Calculated properties

| Crystal | Symmetry | Method | Remark | Lowest plasmon energy (best-conducting or mean polarization) [eV] |
|---|---|---|---|---|
| FeTa6W5 | #71 | r²SCAN, for the best-conducting or the mean polarisation | above a zero of ε1 at 2.26 eV that is too damped to count | 23.91 |
| C2HfZr2 | #70 | r²SCAN, for the best-conducting or the mean polarisation | above a zero of ε1 at 0.75 eV that is too damped to count | 19.33 |